First-principles data

Crystal & Case & Theory & Remark & Isotropic hyperfine parameter a(⁶⁹Ga) [MHz] & Anisotropic part (A∥ − a$_{iso}$)/2 of the ⁶⁹Ga hyperfine interaction [MHz] \\
\hline
GaN & Va$_{Ga}$, charge 0, spin 3/2, about C3v symmetry, nucleus: Ga with 4 N at 1.94 to 1.96 Å, 4.93 Å from the atom with the most spin & PBEsol on HSE06 geometries & the isotropic part lacks core polarization & -3.25 & -0.07 \\